Computed values

Compound & Symmetry & Case & measured & Functional & Remark & Result \\
\hline
MgAu2SnS4 & I-42m & - & - & r2SCAN & - & formation energy -0.48 eV/atom \\
Hf3Co2Pd2Si5 & Pmm2 & - & - & r2SCAN & - & density 8.531 g/cm³; mean distance to the nearest neighbour 2.408 Å; lattice constant a 4.002 Å; lattice constant b 8.080 Å; lattice constant c 6.059 Å; mean distance from the Pd site to its 8 nearest neighbours 2.616 Å \\
monoclinic Zr$_{2}$SnSSe$_{5}$ & Cm, #8 & +0.8% biaxial strain in the (001) plane & - & PET-MAD-S 1.6+D3(BJ) (machine-learned potential) & - & volume 25.5 Å³/atom \\
monoclinic MgCd$_{2}$Te$_{3}$ & Cc, #9 & +1% uniaxial strain along [010], other dimensions held & - & EV93 & - & electron effective mass 0.15 m_e \\
cubic Co$_{2}$GaGe & Fm$\bar{3}$m, #225 & +0.75% uniaxial strain along [111] & - & WC & - & density of states within about 0.2 eV of the Fermi level 0.403 states/eV per atom; mean Fermi velocity 4.655 10⁵ m/s; spin polarisation near the Fermi level 31.30 %; largest spin moment on one atom 0.605 μB; magnetocrystalline anisotropy (positive for an easy axis) -0.002 meV/atom; magnetocrystalline anisotropy per volume (positive for an easy axis) -0.031 MJ/m³ \\
cubic Au$_{7}$Al & Fm$\bar{3}$m, #225 & - & - & r2SCAN & - & computed band gap 0.00 eV \\
monoclinic Li$_{2}$GdZn$_{9}$ & C2/m, #12 & - & - & PBE+U & - & largest spin moment on one atom 6.970 μB \\
LaCe2In2 & Imm2 & -0.8% uniaxial strain along [100] & - & PBEsol & - & lattice constant a 4.631 Å; lattice constant b 7.372 Å; lattice constant c 8.363 Å; density 7.547 g/cm³; mean distance to the nearest neighbour 2.943 Å; shortest distance from La to its first shell of neighbours 3.201 Å \\
rhombohedral ordered Bi$_{2}$Se$_{1.5}$Te$_{1.5}$ & R3m, #160 & - & - & r2SCAN+D4 & doubtful: it includes the strain energy of another functional's geometry & formation energy -0.36 eV/atom \\
BeCd3SeTe3 & Amm2 & - & - & HSE06 & - & formation energy -0.57 eV/atom \\
triclinic C$_{14}$H$_{14}$Cl$_{2}$N$_{2}$OHg & P$\bar{1}$, #2 & - & - & r2SCAN+D4 & doubtful: it includes the strain energy of another functional's geometry & formation energy -0.18 eV/atom \\
monoclinic PtS$_{2}$F$_{2}$ & C2/m, #12 & at 1.5 GPa & - & r2SCAN-L & - & computed band gap 0.00 eV \\
ZrAgGe & I4/mmm & - & - & r2SCAN & - & density 8.142 g/cm³; mean distance to the nearest neighbour 2.744 Å; lattice constant a 3.906 Å; lattice constant c 14.53 Å; mean distance from the Ag site to its 12 nearest neighbours 2.917 Å \\
rhombohedral Pb$_{2}$CdSnTe$_{4}$ & R$\bar{3}$m, #166 & - & - & PBEsol & - & elastic constant C44 25.10 GPa; Poisson's ratio (Hill average) 0.316; longitudinal speed of sound in a polycrystal 3.125 km/s; transverse speed of sound in a polycrystal 1.622 km/s; elastic Debye temperature 171.8 K \\
orthorhombic copper zinc silicon sulfide (Cu$_{2}$ZnSiS$_{4}$) & Pmn2$_{1}$, #31 & +3% uniaxial strain along [010] & unstrained Cu2ZnSiS4 (wurtz-stannite, Pmn21): smallest direct gap = 3.48 eV (single crystal, E parallel to c, extrapolated to 0 K, piezoreflectance) & HSE06 & - & computed smallest direct gap 2.750 eV \\
Ta5WMn4 & P4/mmm & at 12 GPa & - & HSE06 & - & computed band gap 0.00 eV \\
monoclinic TiRh$_{2}$Al$_{5}$ & P2/m, #10 & - & - & r2SCAN & - & formation energy -0.55 eV/atom \\
tetragonal Mg$_{2}$HfZrRh$_{2}$Ga$_{2}$ & P$\bar{4}$m2, #115 & P-4m2 order with 67% unlike pairs & - & r2SCAN & - & lattice constant a 4.575 Å; lattice constant c 6.513 Å; density 8.084 g/cm³; mean distance to the nearest neighbour 2.795 Å \\
trigonal HfZrVS$_{6}$ & P312, #149 & - & - & LDA & - & density of states within about 0.2 eV of the Fermi level 0.518 states/eV per atom; spin polarisation near the Fermi level 96.36 %; largest spin moment on one atom 0.906 μB \\
tetragonal Fe$_{8}$GaN$_{4}$ & I4/m, #87 & - & - & MACE-MPA-0 (machine-learned potential) & without LO-TO splitting & highest zone-center phonon 464 cm-1 \\
monoclinic MgCrF$_{5}$ & C2/c, #15 & on the lattice of MnCrF5 & - & vdW-DF-C09 & - & largest spin moment on one atom 2.742 μB \\
CsPbBr3 & P4/mbm & +2.4% biaxial strain in the (001) plane & - & PET-MAD-S 1.6 (machine-learned potential) & - & energy relative to the unstrained cell 5.182 meV/atom; mean in-plane stress, positive in tension 0.787 GPa \\
tetragonal ZnAl$_{2}$SiN$_{4}$ & I$\bar{4}$2m, #121 & - & - & PBEsol & - & computed smallest direct gap 3.393 eV \\
orthorhombic Fe$_{5}$Pt$_{6}$Pd & Cmmm, #65 & - & - & EAM (force field) & without LO-TO splitting & highest zone-center phonon 233 cm-1 \\
orthorhombic CrCu$_{3}$ & Pmmn, #59 & +2% biaxial strain in the (001) plane, other dimensions held & - & PBEsol+DMFT & - & largest lasting moment of a d shell in the paramagnet 4.067 μB; largest instantaneous moment of a d shell 4.190 μB \\
rhombohedral CdMn$_{3}$Se$_{2}$Te$_{2}$ & R3m, #160 & at 0.5 GPa & - & LDA & not the ground state & magnetic moment 1.85 μB/atom \\
tetragonal silica (SiO$_{2}$) & I4$_{1}$/amd, #141 & started as anatase & SiO2 (low-quartz, P3121): formation enthalpy = -910.6 kJ/mol (298 K) & optB86b-vdW & doubtful: it includes the strain energy of another functional's geometry & formation energy -2.79 eV/atom \\
monoclinic ordered Sr$_{0.25}$Ca$_{0.75}$O$_{3}$ & C2, #5 & - & - & optB88-vdW & doubtful: it includes the strain energy of another functional's geometry & formation energy -1.91 eV/atom \\
orthorhombic dimanganese boride (Mn$_{2}$B) & Fddd, #70 & +3.6% shear strain between [001] and [100] & - & r2SCAN-L & - & density of states within about 0.4 eV of the Fermi level 0.993 states/eV per atom \\
orthorhombic Ta$_{5}$Nb$_{4}$ & Fmmm, #69 & -1.5% uniaxial strain along [010] & - & r2SCAN+SOC & - & density of states within about 0.2 eV of the Fermi level 1.298 states/eV per atom \\
tetragonal Sc$_{2}$PtGa & P4/mmm, #123 & - & - & PBEsol & doubtful: differences from other cells or methods may come from unequal k-meshes, smearings or other settings & bulk modulus 112 GPa \\
cubic ZrIrAs & P$\bar{4}$3m, #215 & - & - & r2SCAN+SOC & - & volume 20.0 Å³/atom \\